{"formula": "amorphous InGaZnO4 of low density (4.75 g/cm³)", "case": "In atom (with a share of the trapped electrons; neighbours O at 2.12, 2.13, 2.25, 2.28 and 2.37 Å; nearest metal In at 2.80 Å; 2.38 Å from the defect) at an O vacancy holding one H (charge -1; as H on metal; the missing O was bonded to 2 In and 1 Zn; nearest metals In at 1.4 Å, In at 2.4 Å, Zn at 2.6 Å, Ga at 3.1 Å and In at 3.7 Å)", "xc": "r²SCAN", "remark": "a learned potential made the glass; metals trap two of the electrons, and in HSE06 such forms are almost never as stable as charge +1", "change in s-orbital occupation in the atomic sphere relative to the same atom in the defect-free structure": 0.07}